## AgZrPd₂ in P6₃/mmc, No. 194
vdW-DF-cx results
density of states within about 0.2 eV of the Fermi level: 0.491 states/eV per atom

## V₄Mo₃Ru₂ in P-3m1, No. 164, at 8 GPa
M06-SX results
density of states within about 0.2 eV of the Fermi level: 0.345 states/eV per atom

## Sc₄SbTe₄ in C2/m, No. 12
DFT-r2SCAN results
density of states within about 0.2 eV of the Fermi level: 0.325 states/eV per atom

## TiVPtTe₆ in Cm, No. 8
MS-B86bl results
density of states within about 0.2 eV of the Fermi level: 0.316 states/eV per atom
spin polarisation near the Fermi level: 15.85 %
largest spin moment on one atom: 1.792 μB

## SrPdSn₃ in I4mm, No. 107
DFT-PBEsol results
density of states within about 0.2 eV of the Fermi level: 0.341 states/eV per atom

## TaPt6Sn in P4/mmm
r2SCAN+rVV10 results
density of states within about 0.2 eV of the Fermi level: 0.483 states/eV per atom

## Mn₃AlTe₆ in Pm, No. 6
DFT (LDA) results
density of states within about 0.2 eV of the Fermi level: 0.556 states/eV per atom
spin polarisation near the Fermi level: -21.01 %
largest spin moment on one atom: 3.167 μB

## Ag₅Cu in P4/mmm, No. 123
DFT-HSE06 results
density of states within about 0.2 eV of the Fermi level: 0.222 states/eV per atom